AlInSc₂N₄ (R3̄m, no. 166), under biaxial strain of +1.5% in the (0001) plane by DD-r²SCANH → computed band-gap energy 2.58 eV
PNSe (P3₂, no. 145) by r2SCAN meta-GGA (remark: without LO-TO splitting) → maximum zone-center phonon frequency (no LO-TO splitting) 1184 cm^-1
Cr₃VB₂ (Fmm2, no. 42), uniaxial strain ∥ [001]: +1.6%, transverse dimensions constant by HSE06 hybrid DFT → lowest q = 0 optical phonon frequency ν_opt (minus sign if imaginary) -159.3 cm^-1
TiCaLi₂O₄ (I4̄2m, no. 121) by MACE-MPA-0 (machine-learned potential) → lowest q = 0 optical phonon frequency ν_opt (minus sign if imaginary) 147.3 cm^-1
ScIn₃O₆ (R3̄, no. 148) by MACE-MPA-0 (machine-learned potential) → bulk modulus K 149 GPa
Ti₂Ta₂GeSi (P4mm, no. 99) by DFT (PBEsol) (remark: without LO-TO splitting) → maximum zone-center phonon frequency (no LO-TO splitting) 416 cm^-1
W₃V (P4/mmm, no. 123) by DFT (PBEsol) → mean atomic volume 15.0 Å^3/atom
AlGaMgO₄ (Imma, no. 74) by DD-r²SCANH → computed minimum direct band gap 7.632 eV
NiK₄P₂S₈ (P1̄, no. 2) by HSE06 hybrid DFT → mean atomic volume 27.1 Å^3/atom
rhombohedral nickel trifluoride (R3̄c, no. 167) by DFT-LDA → net magnetization 0.25 μ_B/atom
CuLi₃ (Fm3̄m, no. 225) by r2SCAN meta-GGA → calculated density 2.319 g cm⁻³, average nearest-neighbor distance ⟨d_NN⟩ 2.697 angstrom, cell length a 6.228 angstrom, avg. NN distance at the Cu site (8 neighbors) 2.697 angstrom
Ru₂MnNb (P4/mmm, no. 123) by DFT (PBEsol) → lowest q = 0 optical phonon frequency ν_opt (minus sign if imaginary) 133.9 cm^-1